Simulation summary

formula  symmetry  method  remark  electronic contribution to the Pockels coefficient r42 [pm/V]  electronic contribution to the Pockels coefficient r23 [pm/V]  electronic contribution to the Pockels coefficient r33 [pm/V]  electronic contribution to the Pockels coefficient r13 [pm/V]  electronic contribution to the Pockels coefficient r51 [pm/V]
SiSeS  Ima2  r²SCAN and r²SCAN+rVV10  signs depend on the cell's orientation  -0.30  -0.28  0.17  0.05  0.07